Crystal  Symmetry  System  Theory  Remark  Result
delafossite LaCuO2  -  cobalt dopant on a copper site (Co_Cu)  DFT-HSE06  -  trap level Et − Ev (0/+) 1.21 eV; trap depth Ec − Et (0/+) 2.65 eV; trap level Et − Ev (2−/0) 3.78 eV; trap depth Ec − Et (2−/0) 0.09 eV
Sb2F7  P21/m  sulfur dopant on a fluorine site (S_F), site 2e at 0.34 0.25 0.62  r2SCAN+rVV10 with HSE06 band edges  further charges may be stable  trap level Et − Ev (+/3+) 1.42 eV; trap depth Ec − Et (+/3+) 3.93 eV; trap level Et − Ev (0/+) 1.96 eV; trap depth Ec − Et (0/+) 3.39 eV; trap level Et − Ev (−/0) 2.41 eV; trap depth Ec − Et (−/0) 2.94 eV
Cd4TeSeS2  I-42m  hydrogen in an interstitial position (H_i)  DFT-HSE06  -  trap level Et − Ev (0/+) 1.57 eV; trap depth Ec − Et (0/+) 0.02 eV
BaMgAsF  P4/nmm  chromium dopant on a magnesium site (Cr_Mg)  r2SCAN with HSE06 band edges  -  trap level Et − Ev (+/2+) 0.30 eV; trap depth Ec − Et (+/2+) 1.90 eV; trap level Et − Ev (0/+) 0.80 eV; trap depth Ec − Et (0/+) 1.40 eV; trap level Et − Ev (−/0) 1.31 eV; trap depth Ec − Et (−/0) 0.89 eV
low quartz (SiO2)  -  fluorine dopant on an oxygen site neighboring a magnesium dopant on a silicon site (F_O–Mg_Si)  PBE0  the host may rearrange around F_O–Mg_Si(+1)  trap level Et − Ev (0/+) 1.62 eV
Ge2ON2  Cmc21  N on O's site  r2SCAN with HSE06 band edges  -  trap level Et − Ev (−/0) 2.17 eV; trap depth Ec − Et (−/0) 2.27 eV
BaSb2F12  P-1  F vacancy, site 2i at 0.46 0.78 0.09  DFT-HSE06  further charges may be stable  trap level Et − Ev (0/+) 5.04 eV; trap depth Ec − Et (0/+) 2.34 eV; trap level Et − Ev (−/0) 5.52 eV; trap depth Ec − Et (−/0) 1.87 eV
Ca2MgAs2  Cmc21  hydrogen in an interstitial position (H_i)  r2SCAN+rVV10 with HSE06 band edges  -  trap level Et − Ev (−/+) 0.84 eV; trap depth Ec − Et (−/+) 1.06 eV
Ba3Ca2Si2N6  C2/c  calcium vacancy (V_Ca)  DFT-HSE06  -  trap level Et − Ev (2−/−) 0.81 eV; trap depth Ec − Et (2−/−) 1.83 eV
Zn3Se2S  Cc  Se on Zn's site, site 4a at 0.0 0.24 0.51  r2SCAN with HSE06 band edges  further charges may be stable  trap level Et − Ev (+/2+) 0.20 eV; trap depth Ec − Et (+/2+) 2.47 eV; trap level Et − Ev (0/+) 0.77 eV; trap depth Ec − Et (0/+) 1.90 eV; trap level Et − Ev (2−/0) 1.95 eV; trap depth Ec − Et (2−/0) 0.73 eV
ZnIn2SnP4  I-42m  Zn vacancy  r2SCAN with HSE06 band edges  further charges may be stable  trap level Et − Ev (0/2+) 0.50 eV; trap depth Ec − Et (0/2+) 0.95 eV; trap level Et − Ev (2−/0) 0.54 eV; trap depth Ec − Et (2−/0) 0.92 eV
YZnAsO  P4/nmm  arsenic antisite on the oxygen site (As_O)  DFT-HSE06  -  trap level Et − Ev (−/0) 1.24 eV; trap depth Ec − Et (−/0) 0.56 eV